First-principles data

compound, space group, method, volume [Å³ per atom]
LaSn, P21/m, r2SCAN, 32.3
tetragonal Co2PtPd, P4/nmm, EAM (force field), 12.9
monoclinic Sn2SiS4, Cm, r2SCAN, 28.2
triclinic ordered SrGaTa0.5Nb0.5O5, P-1, r2SCAN, 13.7